W/Zn(2 ML)/Cu(111) (single adatom, pseudomorphic film) was studied in DFT (PBEsol) (remark: the same calculation in r2SCAN+rVV10 missed its lab check on metal adatoms; the adatom is metastable, as it's lower once it enters or rearranges the surface; functionals disagree on its spin; the added element's arrangement is assumed), where its adsorption energy from the free atom (negative if bound) equals -3.627 eV. the reaction CH2CHCH2* → CH2CCH2* + H* on Si-terminated NiSi2(111) precovered with 15.6 Ni per nm² (1.15 nm² cell) was studied in optB88-vdW//rev-vdW-DF2 (remark: the same calculation in rev-vdW-DF2 missed its lab check on clean surfaces' barriers), where its activation barrier from the adsorbed reactant equals 1.17 eV, its reverse activation barrier from the separately adsorbed products equals 0.22 eV and its energy of the transition state less that on the clean surface, both relative to the gas equals 0.01 eV. gaseous Y(OEt)3⁻ (doublet, anion of: triethoxoyttrium) was studied in ωB97X-D3(BJ), where its Y-O distance (center to ligand) equals 2.071 Å, its smallest O-Y-O angle equals 109 degrees and its largest O-Y-O angle equals 111 degrees. Within r2SCAN+rVV10//rev-vdW-DF2, the reaction Rh(cyclo[CH2CH2CHCHCH2CHCHCH])(acac)* → Rh(acac)* + cyclo[CH2CH2CHCHCH2CHCHCH]* on Rh(100) (acac: acetylacetonate) (remark: this method puts whole depositions too far uphill) is found to have a reaction energy (each species adsorbed separately) of -0.30 eV. the pre-reaction complex of the gas-phase protolysis ZrCl₄ + CH₃SH → Zr(CH₃S)Cl₃ + HCl (singlet) was studied in PBE0-D3(BJ)//ωB97X-D3(BJ) (remark: not checked against measurements), where its enthalpy at 298 K relative to the separated reactants equals -58.0 kJ/mol. A Zn atom (neighbours O at 1.92, 1.94 and 2.02 Å; H at 1.62 Å; nearest metal Zn at 2.61 Å; 1.62 Å from the defect) at interstitial H (charge -1; as H on metal; nearest metals Zn at 1.6 Å, Zn at 1.7 Å, In at 2.9 Å, In at 3.3 Å and Zn at 3.6 Å) in amorphous In-Zn oxide (In:Zn = 2:1) was studied in r2SCAN ΔSCF (remark: not checked against measurements; a learned potential made the glass; usually not the lowest form at this charge; includes a lasting rearrangement of the glass; without the cell's charged background, about 0.2 eV higher per unit of positive charge), where its core-level Zn 2p binding-energy shift (relative to its element's mean in the defect-free film) equals 0.34 eV. Within binary-encounter-Bethe (BEB) theory on G0W0 levels//ωB97X-D3(BJ), gaseous MoOCl(NH2) (name: amidochlorooxomolybdenum) (remark: not checked against measurements; a ground state's spin is unsure) is found to have an electron-impact ionization rate coefficient (Maxwellian electrons, kT = 2 eV) of 3.9e-16 m³/s, an electron-impact ionization rate coefficient (Maxwellian electrons, kT = 3 eV) of 3e-15 m³/s, an electron-impact ionization rate coefficient (Maxwellian electrons, kT = 5 eV) of 1.8e-14 m³/s and an electron-impact ionization rate coefficient (Maxwellian electrons, kT = 10 eV) of 9.2e-14 m³/s. Within HSE06 hybrid DFT, N on Ge's site next to Sn on Ge's site in diamond-cubic Ge (Fd-3m) (net spin 0 μB at charge +1 and 1 μB at charge 0) is found to have a mass-weighted displacement ΔQ between the charge states (+1/0) of 0.92 amu^½ Å and a largest displacement of an atom between the charge states (+1/0) of 0.02 Å. Within r2SCAN+rVV10, the etch step (*Si)(*SiF)SiF2 + HCl(g) → (*Si)SiClF2 + *SiHF (HCl breaking the Si-Si chain bond; once the site has reacted with 1 F2) on F/Si(110) at a coverage of one F on every top-layer Si atom (1.25 nm² cell) (remark: its k-points omit Γ, so the gap may be too wide) is found to have a highest occupied level of the slab (before the step, relative to vacuum) of -7.08 eV and a lowest unoccupied level of the slab (before the step, relative to vacuum) of -5.07 eV. Within r2SCAN ΔSCF on r2SCAN+rVV10 geometries, a surface Ge atom (bonded to 2 Si and Ge, and to Al of the adsorbate; 0.3 Å below the adsorbate-free surface's top heavy atom) beside intact adsorbed AlMe2Cl on clean p(2×2)-reconstructed Si₀.₅Ge₀.₅(100) surface with asymmetric dimers (coverage 0.82 per nm²) (remark: its lab check passed, but had no case like this; one random arrangement of the alloy; a 3p hole stands in for the 3d one; at best metastable, as a reacted form is lower) is found to have a core-level Ge 3d5/2 binding energy (from the vacuum level of the adsorbate-free surface, calibrated to one measured line) of 33.68 eV, a core-level Ge 3d5/2 binding-energy shift (relative to the substrate's own line) of -0.23 eV, an initial-state part of the Ge 3d5/2 shift (relative to the substrate's own line) of -0.26 eV and a final-state (screening) part of the Ge 3d5/2 shift (relative to the substrate's own line) of 0.03 eV. The etch step (*N)2SiF2 + HF(g) + H2O(g) → (*N)SiF3 + *NH + H2O(g) (HF breaking the Si-N back bond, with H2O as the proton's relay; once the site has reacted with 1 HF) on NH₂/NH-terminated a-Si₃N₄ (4.3 NH₂ nm⁻², 4.3 NH nm⁻²) (at the Si that starts bonded to F at 1.59, F at 1.60, N at 1.71 and N at 1.73 Å, whose 1.71 Å bond breaks, 1.16 nm² cell) was studied in rev-vdW-DF2//r2SCAN+rVV10 (remark: not checked against measurements; a better way to the gas may need less; its edge-sharing tetrahedra may be unusually reactive; one patch of a glass that a learned potential made; one site of one small amorphous model; the surface is metastable, as it has a lower form), where its desorption energy of the gaseous product equals 0.42 eV. Within HSE06 hybrid DFT, In-site Rh in Al₃InP₄ (#215) (an ordered alloy, with the pure elements as reservoirs) (remark: a hybrid suits this metal reservoir poorly; not checked against measurements) is found to have a formation energy with Fermi level at valence band top (charge -2) of 4.96 eV. The band of the Si-O stretch of OH bonded to Hf and Si (one mode per cell) at the reacting site after the step O-HfBr3* + NH3 → O-HfBr2(NH2)* + HBr (earlier: HfBr4 binds at O-H and loses Br as HBr) on α-cristobalite SiO₂(101) surface with 4.9 single silanol groups per nm² (1.6 nm² cell) was studied in r2SCAN+rVV10 (remark: the product may have lower forms), where its mean length of the stretching bonds equals 1.673 Å and its Cartesian force constant between the bond's two atoms (along the bond) equals 19.0 eV/Å². Within r2SCAN meta-GGA, an O atom (bonded to 5 Zn; to 4 Zn without the defect; 2.98 Å from the defect) at an O vacancy (charge +2; the missing O was bonded to 4 Zn; nearest metals Zn at 2.1 Å, Zn at 2.4 Å, Zn at 2.5 Å, Zn at 3.1 Å and Zn at 3.2 Å) in amorphous In-Zn oxide (In:Zn = 1:5) (remark: not checked against measurements; a learned potential made the glass; includes a lasting rearrangement of the glass; without the cell's charged background, about 0.2 eV higher per unit of positive charge; with the core hole its sign may differ) is found to have an initial-state O 1s binding-energy shift (relative to its element's mean in the defect-free film) of 0.18 eV and an initial-state O 1s binding-energy shift (relative to the same atom without the defect) of 0.20 eV. Within HSE06 hybrid DFT, Cu in an interstitial position next to Hf-site Zr in monoclinic HfO₂ (charge 0, spin 1/2, about C1 symmetry, nucleus: Hf with 7 O at 2.04 to 2.25 Å, 3.41 Å from the atom with the most spin) (remark: hardly checked against measurements for such a metal; this charge is never the stable one; the isotropic part lacks core polarization) is found to have an isotropic ¹⁷⁷Hf hyperfine coupling a of 21.1 MHz and an axial ¹⁷⁷Hf hyperfine coupling b (A∥ = a + 2b) of -0.62 MHz. Within rev-vdW-DF2, gaseous Re(Et)O3 (from the crystal with space group P21/c, 4 formula units per primitive cell) is found to have a dipole moment of 3.69 D, a lowest harmonic wavenumber of 77 cm-1, a mean Re-O bond length of 1.727 Å and a mean Re-C bond length of 2.083 Å.